Relaxed structures from a DFT study of CH3CH(CH3)C(CH3)CH3 adsorbed on Al/Ru-terminated RuAl(110)

They can include metastable forms and reference structures, such as a clean host or a free molecule. Learned potentials proposed many of the starting structures, and made any amorphous part.

A slab (Al32C6H13Ru32), relaxed in rev-vdW-DF2 with the first 32 atoms held:
83
Lattice="10.3674 0 0 -3.4558 9.7744 0 0 0 25" pbc="T T F"
Ru 0.864 1.222 6
Al 3.456 1.222 6
Ru 6.048 1.222 6
Al 8.639 1.222 6
Al 0 3.665 6
Ru 2.592 3.665 6
Al 5.184 3.665 6
Ru 7.776 3.665 6
Ru -0.864 6.109 6
Al 1.728 6.109 6
Ru 4.32 6.109 6
Al 6.912 6.109 6
Al -1.728 8.553 6
Ru 0.864 8.553 6
Al 3.456 8.553 6
Ru 6.048 8.553 6
Al 0 0 8.116
Ru 2.592 0 8.116
Al 5.184 0 8.116
Ru 7.776 0 8.116
Ru -0.864 2.444 8.116
Al 1.728 2.444 8.116
Ru 4.32 2.444 8.116
Al 6.912 2.444 8.116
Al -1.728 4.887 8.116
Ru 0.864 4.887 8.116
Al 3.456 4.887 8.116
Ru 6.048 4.887 8.116
Ru -2.592 7.331 8.116
Al 0 7.331 8.116
Ru 2.592 7.331 8.116
Al 5.184 7.331 8.116
Ru 0.854 1.227 10.209
Al 3.449 1.217 10.24
Ru 6.023 1.23 10.198
Al 8.627 1.211 10.21
Al 0.012 3.678 10.209
Ru 2.611 3.655 10.2
Ru 7.778 3.668 10.221
Ru -0.878 6.115 10.201
Al 1.718 6.098 10.209
Ru 4.321 6.115 10.212
Al 6.899 6.082 10.242
Ru 0.866 8.546 10.204
Al -1.722 8.561 10.22
Al 3.459 8.57 10.212
Ru 6.065 8.551 10.194
Al 5.201 3.69 10.272
Al 5.173 0.003 12.321
Ru -0.821 2.434 12.283
Al 1.759 2.445 12.337
Ru 4.328 2.449 12.35
Al 6.95 2.422 12.267
Al -1.716 4.894 12.304
Ru 0.867 4.889 12.308
Al 3.454 4.899 12.273
Al -0.024 7.325 12.335
Ru 2.561 7.34 12.286
Al 5.154 7.35 12.264
Ru 7.758 7.335 12.292
Ru -0.883 9.756 12.318
Ru 4.316 9.771 12.312
Al 6.9 9.766 12.343
Ru 6.085 4.836 12.656
H 5.876 6.019 13.92
H 4.058 3 14.338
C 6.108 3.863 14.69
H 5.348 1.837 14.879
H 7.607 2.283 14.878
C 4.986 2.869 14.97
H 8.292 3.908 15.044
H 3.638 5.13 15.036
C 5.84 5.296 14.983
C 7.406 3.298 15.263
H 7.913 5.988 15.271
C 4.463 5.644 15.547
H 4.273 6.726 15.471
C 6.926 6.073 15.743
H 6.665 7.141 15.781
H 4.589 2.97 16
H 7.314 3.212 16.365
H 4.431 5.367 16.615
H 6.994 5.698 16.778

A slab (Al32C6H13Ru32), relaxed in rev-vdW-DF2 with the first 32 atoms held:
83
Lattice="10.3674 0 0 -3.4558 9.7744 0 0 0 25" pbc="T T F"
Ru 0.864 1.222 6
Al 3.456 1.222 6
Ru 6.048 1.222 6
Al 8.639 1.222 6
Al 0 3.665 6
Ru 2.592 3.665 6
Al 5.184 3.665 6
Ru 7.776 3.665 6
Ru -0.864 6.109 6
Al 1.728 6.109 6
Ru 4.32 6.109 6
Al 6.912 6.109 6
Al -1.728 8.553 6
Ru 0.864 8.553 6
Al 3.456 8.553 6
Ru 6.048 8.553 6
Al 0 0 8.116
Ru 2.592 0 8.116
Al 5.184 0 8.116
Ru 7.776 0 8.116
Ru -0.864 2.444 8.116
Al 1.728 2.444 8.116
Ru 4.32 2.444 8.116
Al 6.912 2.444 8.116
Al -1.728 4.887 8.116
Ru 0.864 4.887 8.116
Al 3.456 4.887 8.116
Ru 6.048 4.887 8.116
Ru -2.592 7.331 8.116
Al 0 7.331 8.116
Ru 2.592 7.331 8.116
Al 5.184 7.331 8.116
Ru 0.883 1.209 10.206
Ru 6.05 1.228 10.213
Al 8.652 1.232 10.207
Al 0 3.655 10.212
Ru 2.608 3.665 10.22
Ru 7.766 3.671 10.205
Ru -0.861 6.103 10.199
Al 1.729 6.119 10.21
Ru 4.331 6.106 10.204
Al 6.914 6.119 10.202
Al -1.736 8.545 10.239
Al 3.444 8.545 10.206
Ru 0.843 8.561 10.201
Ru 6.037 8.557 10.201
Al 3.469 1.24 10.27
Al 5.174 3.644 10.254
Al 5.199 0 12.276
Ru 7.791 0.006 12.278
Al 6.904 2.448 12.308
Ru 9.498 2.432 12.304
Al 1.72 2.466 12.282
Al -1.719 4.869 12.331
Ru 0.845 4.901 12.293
Al 3.416 4.92 12.289
Ru 6.058 4.916 12.317
Al -0.021 7.335 12.319
Ru 2.577 7.343 12.301
Al 5.158 7.346 12.332
Ru 7.741 7.284 12.307
Al -3.444 9.757 12.328
Ru -0.872 9.772 12.351
Ru 4.309 2.389 12.709
H 4.831 4.001 13.247
H -0.642 9.384 14.299
C 4.187 1.297 14.778
H 1.984 1.134 14.888
H 1.831 9.185 14.908
C 2.893 0.533 14.965
H 6.346 0.831 14.977
C 4.228 2.707 14.985
H 2.051 3.131 15.014
H 6.415 2.909 15.203
H 3.093 4.542 15.241
C 5.358 0.451 15.267
H 5.503 4.41 15.433
C 2.998 3.466 15.456
C 5.479 3.321 15.596
H 2.879 0.045 15.962
H 5.32 0.411 16.374
H 2.916 3.361 16.556
H 5.465 3.148 16.689

A slab (Al32C6H13Ru32), relaxed in rev-vdW-DF2 with the first 32 atoms held:
83
Lattice="10.3674 0 0 -3.4558 9.7744 0 0 0 25" pbc="T T F"
Ru 0.864 1.222 6
Al 3.456 1.222 6
Ru 6.048 1.222 6
Al 8.639 1.222 6
Al 0 3.665 6
Ru 2.592 3.665 6
Al 5.184 3.665 6
Ru 7.776 3.665 6
Ru -0.864 6.109 6
Al 1.728 6.109 6
Ru 4.32 6.109 6
Al 6.912 6.109 6
Al -1.728 8.553 6
Ru 0.864 8.553 6
Al 3.456 8.553 6
Ru 6.048 8.553 6
Al 0 0 8.116
Ru 2.592 0 8.116
Al 5.184 0 8.116
Ru 7.776 0 8.116
Ru -0.864 2.444 8.116
Al 1.728 2.444 8.116
Ru 4.32 2.444 8.116
Al 6.912 2.444 8.116
Al -1.728 4.887 8.116
Ru 0.864 4.887 8.116
Al 3.456 4.887 8.116
Ru 6.048 4.887 8.116
Ru -2.592 7.331 8.116
Al 0 7.331 8.116
Ru 2.592 7.331 8.116
Al 5.184 7.331 8.116
Ru 0.849 1.231 10.208
Al 3.444 1.224 10.21
Ru 6.045 1.218 10.208
Al 0 3.666 10.239
Ru 2.588 3.673 10.216
Al 5.183 3.673 10.205
Ru 7.785 3.653 10.209
Ru -0.859 6.109 10.213
Al 1.731 6.115 10.229
Ru 4.313 6.113 10.209
Al 6.913 6.098 10.209
Ru 0.867 8.549 10.206
Ru 6.045 8.549 10.214
Al -1.723 8.559 10.202
Al 3.458 8.556 10.191
Al 8.628 1.205 10.264
Al 5.145 0.04 12.291
Al 1.711 2.447 12.346
Al 6.888 2.432 12.282
Ru 4.302 2.472 12.292
Al -1.717 4.868 12.341
Ru 0.876 4.907 12.32
Al 3.451 4.927 12.347
Ru 6.053 4.871 12.3
Ru -2.548 7.316 12.284
Al 0.045 7.34 12.342
Al 5.236 7.3 12.303
Ru 2.65 7.407 12.315
Al -3.448 9.755 12.288
Ru -0.875 9.772 12.3
Ru 9.499 2.421 12.353
Ru 4.327 9.75 12.501
H 9.497 2.045 14.312
H 2.926 7.892 14.416
C 8.132 0.312 14.68
H 5.99 0.641 14.83
H 7.806 2.49 14.856
H 6.747 9.375 14.883
C 8.603 1.74 14.953
H 5.549 8.076 15.023
C 5.736 9.134 15.254
C 6.753 0.065 15.387
C 2.858 8.374 15.426
H 1.816 8.284 15.762
H 9.038 1.854 15.967
H 3.491 7.771 16.096
H 5.779 9.232 16.358
C 6.711 0.605 16.835
H 6.854 1.693 16.878
H 5.728 0.383 17.277
H 7.474 0.129 17.47

A slab (Al32C6H13Ru32), relaxed in rev-vdW-DF2 with the first 32 atoms held:
83
Lattice="10.3674 0 0 -3.4558 9.7744 0 0 0 25" pbc="T T F"
Ru 0.864 1.222 6
Al 3.456 1.222 6
Ru 6.048 1.222 6
Al 8.639 1.222 6
Al 0 3.665 6
Ru 2.592 3.665 6
Al 5.184 3.665 6
Ru 7.776 3.665 6
Ru -0.864 6.109 6
Al 1.728 6.109 6
Ru 4.32 6.109 6
Al 6.912 6.109 6
Al -1.728 8.553 6
Ru 0.864 8.553 6
Al 3.456 8.553 6
Ru 6.048 8.553 6
Al 0 0 8.116
Ru 2.592 0 8.116
Al 5.184 0 8.116
Ru 7.776 0 8.116
Ru -0.864 2.444 8.116
Al 1.728 2.444 8.116
Ru 4.32 2.444 8.116
Al 6.912 2.444 8.116
Al -1.728 4.887 8.116
Ru 0.864 4.887 8.116
Al 3.456 4.887 8.116
Ru 6.048 4.887 8.116
Ru -2.592 7.331 8.116
Al 0 7.331 8.116
Ru 2.592 7.331 8.116
Al 5.184 7.331 8.116
Ru 0.87 1.225 10.212
Al 3.471 1.231 10.212
Ru 6.064 1.201 10.198
Al -0.021 3.644 10.242
Al 5.178 3.65 10.21
Ru 2.585 3.681 10.194
Ru 7.777 3.669 10.221
Ru -0.853 6.098 10.201
Al 1.734 6.118 10.22
Ru 4.328 6.102 10.21
Al 6.919 6.125 10.209
Al -1.736 8.54 10.209
Al 3.454 8.544 10.24
Ru 0.857 8.553 10.204
Ru 6.031 8.568 10.201
Al 8.657 1.247 10.272
Al 0.011 0.003 12.273
Ru 7.778 0.009 12.349
Al 1.755 2.424 12.264
Ru 4.317 2.439 12.312
Al 6.878 2.473 12.266
Al -1.726 4.901 12.304
Ru 0.874 4.873 12.292
Al 3.451 4.874 12.343
Ru 6.024 4.925 12.283
Ru -2.592 7.335 12.309
Al 0.002 7.308 12.335
Ru 2.58 7.307 12.318
Al 5.175 7.361 12.337
Ru -0.846 9.749 12.287
Al 1.734 9.766 12.321
Ru 9.442 2.463 12.654
H 0.258 2.651 13.922
H 4.921 9.717 14.336
C 8.513 2.163 14.687
H 6.851 0.776 14.875
H 6.527 3.059 14.87
H 0.155 0.25 15.038
C 7.945 0.776 14.967
C -0.413 2.384 14.983
H 7.836 4.239 15.044
C 7.55 3.202 15.259
H -0.443 4.569 15.265
C 0.368 1.199 15.549
H 1.453 1.376 15.476
C -0.04 3.666 15.741
H 1.055 3.771 15.783
H 8.172 0.434 15.997
H 7.495 3.084 16.36
H 0.114 1.078 16.617
H -0.42 3.609 16.775

A slab (Al32C6H13Ru32), relaxed in rev-vdW-DF2 with the first 32 atoms held:
83
Lattice="10.3674 0 0 -3.4558 9.7744 0 0 0 25" pbc="T T F"
Ru 0.864 1.222 6
Al 3.456 1.222 6
Ru 6.048 1.222 6
Al 8.639 1.222 6
Al 0 3.665 6
Ru 2.592 3.665 6
Al 5.184 3.665 6
Ru 7.776 3.665 6
Ru -0.864 6.109 6
Al 1.728 6.109 6
Ru 4.32 6.109 6
Al 6.912 6.109 6
Al -1.728 8.553 6
Ru 0.864 8.553 6
Al 3.456 8.553 6
Ru 6.048 8.553 6
Al 0 0 8.116
Ru 2.592 0 8.116
Al 5.184 0 8.116
Ru 7.776 0 8.116
Ru -0.864 2.444 8.116
Al 1.728 2.444 8.116
Ru 4.32 2.444 8.116
Al 6.912 2.444 8.116
Al -1.728 4.887 8.116
Ru 0.864 4.887 8.116
Al 3.456 4.887 8.116
Ru 6.048 4.887 8.116
Ru -2.592 7.331 8.116
Al 0 7.331 8.116
Ru 2.592 7.331 8.116
Al 5.184 7.331 8.116
Ru 0.851 1.226 10.2
Al 3.446 1.206 10.229
Ru 6.027 1.239 10.204
Al 8.625 1.21 10.213
Ru 2.62 3.646 10.207
Al 0.019 3.675 10.214
Ru 7.783 3.664 10.224
Ru -0.876 6.12 10.204
Al 1.72 6.085 10.209
Ru 4.314 6.121 10.222
Ru 0.873 8.538 10.197
Ru 6.064 8.543 10.203
Al -1.716 8.563 10.191
Al 3.466 8.576 10.201
Al 5.209 3.695 10.279
Al 6.895 6.075 10.254
Al 5.156 0.011 12.303
Al 10.335 0.017 12.335
Ru -0.86 2.438 12.292
Al 1.719 2.427 12.326
Ru 4.288 2.435 12.344
Al 6.905 2.433 12.31
Al -1.681 4.878 12.287
Ru 0.892 4.88 12.317
Al 3.475 4.904 12.305
Al 0.016 7.31 12.331
Al 5.193 7.316 12.302
Ru -2.574 7.381 12.307
Ru 2.578 7.361 12.27
Ru -0.908 9.725 12.301
Ru 4.311 9.753 12.309
Ru 6.058 4.836 12.642
H 7.331 5.926 13.226
H 4.631 1.917 14.2
C 5.112 5.462 14.575
H 4.058 5.204 14.749
H 7.114 1.757 14.8
H 5.303 6.514 14.818
H 3.582 3.252 14.941
C 6.121 4.509 14.917
C 4.409 2.556 15.117
H 8.297 4.514 15.278
H 7.546 6.123 15.28
C 5.686 3.211 15.62
C 7.389 5.071 15.555
H 4.049 1.793 15.826
C 6.788 2.159 15.778
H 7.681 2.556 16.279
H 6.418 1.308 16.369
H 5.452 3.568 16.648
H 7.295 5.019 16.656
